Computed values

[r2SCAN with hybrid band edges] La0.6Si0.4O1.46N0.16 on top of 4H-SiC (remark: a learned potential made the glass; this method failed a lab check: barrier for electrons): electron injection barrier = 1.298 eV
[r2SCAN+rVV10] MoB2(10-11) [R-3m] deposited on ZrSiSe(001) [P4/nmm]: W_sep = 1.71 J/m², minimum atom–atom distance between film and substrate = 2.09 angstrom, contact potential across the interface = -0.49 eV